Computed values

CuAu-I ordered InGaAs2 in P-4m2, zinc dopant on a gallium site neighboring a silicon dopant on an indium site, In and Ga in alternate (001) planes (the real alloy is mostly random), charge 0, C1 symmetry, atom: the defect's Si, with 4 As as neighbours / r²SCAN / single-atom spring constant k_max along the stiffest direction with all other atoms clamped 11.7 eV/Å² / second-largest eigenvalue of the single-atom Hessian (all other atoms frozen) 10.6 eV/Å² / on-site force constant along the softest direction (all other atoms fixed) 10.5 eV/Å²
a-In–Ga–Zn–O with cation ratio In:Ga:Zn = 1:1:4, O atom (bonded to 1 In, 1 Ga and 2 Zn; 3.27 Å from the defect) at an O vacancy with one H 3.4 Å away (charge -1; as H on metal; the missing O was bonded to 1 Ga and 2 Zn; the metals nearest to the vacant site are Zn at 1.6 Å, Zn at 1.7 Å, Zn at 2.1 Å, Zn at 2.2 Å and Zn at 3.3 Å) / r²SCAN (remark: such values missed their lab check; a learned potential made the glass; it may ionize in a larger cell; metals trap two of the electrons, and in HSE06 such forms are almost never as stable as charge +1; includes a lasting rearrangement of the glass; the sign means little, as η is near 1) / oxygen-17 quadrupolar coupling C_Q -3.25 MHz / η (EFG) 0.93
aqueous cleavage of the Si-O bond of Si(OSiH3)2(O⁻)-OSiH3 (a cluster model of SiO2 in an alkali) by F⁻, associative attack at 1 molar etchant, with 3 more water molecules included explicitly / PBE0-D3(BJ)/SMD//B3LYP-D4 (remark: this method missed its lab check; a structure keeps a stray imaginary mode; continuum solvation is poor at so high a charge) / Gibbs free energy of activation ΔG‡ at 25 °C for the greatest climb from the reactants or any previously reached minimum 80.6 kJ/mol / log10 k (Eyring, per bond, k in s⁻¹, 25 °C, 1 M etchant) -1.3
the reaction HCl* → Cl* + H* on Al-terminated Ni2Al3(10-11) / rev-vdW-DF2 / d(Cl–H) at the transition state for the bond being cleaved 1.39 Å / imaginary frequency of the transition state (magnitude, rigid slab) 90 cm-1 / q_ads(TS), net Bader charge -0.25 e / ZPE difference between transition state and initial state -0.04 eV
hexagonal GaN, ruthenium dopant on a gallium site, charge -1, spin 2, about Cs symmetry, nucleus: Ru with 4 N at 2.13 to 2.16 Å, part of the defect and with the most spin / r2SCAN on HSE06 geometries (remark: transition-metal guests' couplings missed their lab check; the ground state is unsure; the orbital term is left out, and may be large) / ¹⁰¹Ru isotropic hyperfine constant 68.9 MHz / axial component b of the ¹⁰¹Ru hyperfine tensor (A∥ = A_iso + 2b) -7.90 MHz
the reaction Ni(CH2CHCH2)* + H* → Ni* + CH3CHCH2* on Ni/Si-terminated NiSi(010) (axes b < a < c) / optB88-vdW//rev-vdW-DF2 (remark: this method puts whole depositions too far uphill) / ΔrE for separately adsorbed species -0.28 eV
Zn/Hf co-doped zinc-blende Al0.67Sc0.33N (4.17% Zn and 4.17% Hf, as fractions of cation sites), no applied stress, one SQS realization with cell contents Al28Sc16Hf2Zn2N48 / PBEsol (remark: not checked against measurements) / energy relative to the wurtzite phase 110.1 meV per formula unit
W(110) surface, no adsorbates or surface termination groups, reaction OH* → O* + H* (ligand's decomposition on a metal; following H2O → OH* + H), 1.13 nm² slab cell / r2SCAN+rVV10 (remark: not checked against measurements) / ΔE_rxn -1.33 eV